DFT results

With PET-OMAD-S (machine-learned potential), we obtain for Rh2SbSe8 [P-1] (remark: doubtful: the cell and its end members may not have kept one structure) an energy of mixing from Rh3Se8 and Sb3Se8 in the R-3 structure of 33.38 meV/atom. Calculations on RhSb2Se8 [P-1, triclinic] with PET-OMAD-S (machine-learned potential) (remark: doubtful: the cell and its end members may not have kept one structure) yield an energy of mixing from Rh3Se8 and Sb3Se8 in the R-3 structure of 30.29 meV/atom.